| Crystal | Theory | Remark | log10 of the forward rate constant in s⁻¹ at 200 °C | log10 of the forward rate constant in s⁻¹ at 300 °C | log10 of the forward rate constant in s⁻¹ at 400 °C |
|---|---|---|---|---|---|
| reaction Mo(CH2CHCH2)(Cp)* → Mo(CH2CHCH2)* + (Cp)* on Mo(111) | harmonic transition-state theory on optB88-vdW//rev-vdW-DF2 | the same calculation in rev-vdW-DF2 missed its lab check on barriers; an adsorbate's ring lies on the surface, and has nearly left its metal; DFT didn't follow the whole path | 2.8 | 4.6 | 5.8 |